Simulation summary

[r²SCAN+rVV10] RbAt (Fm-3m) (remark: without LO-TO splitting): highest zone-center phonon frequency = 74 cm⁻¹
[AMSET in r²SCAN with spin-orbit coupling] CdZnTe2 (I-42d, tetragonal): Seebeck coefficient with 10¹⁹ electrons per cm³ at 300 K by AMSET = -77 μV/K
[r²SCAN+rVV10] Cs3RhClF5 (C2/m, monoclinic): density = 4.66 g/cm³, energy above competing phases = 3 meV/atom, cohesive energy = 3.90 eV/atom
[r²SCAN+rVV10] KCaAs (P4/nmm): volume = 32.8 Å³ per atom
[r²SCAN+rVV10] CsLuCdSe3 (Cmcm, orthorhombic): density = 6.02 g/cm³, cohesive energy = 4.02 eV/atom
[r²SCAN+rVV10] NbOBr2 (C2): density = 4.89 g/cm³, energy above competing phases = -40 meV/atom, cohesive energy = 4.92 eV/atom
[DD-r²SCANH with spin-orbit coupling] Mg2ZnAsN (P4/mmm, tetragonal): computed band gap = 0.62 eV
[DFT (r2SCAN)] CsThCuAu3 (P3m1): density = 9.99 g/cm³, energy above competing phases = 101 meV/atom, cohesive energy = 3.87 eV/atom, states at Fermi level = 0.57 per eV per atom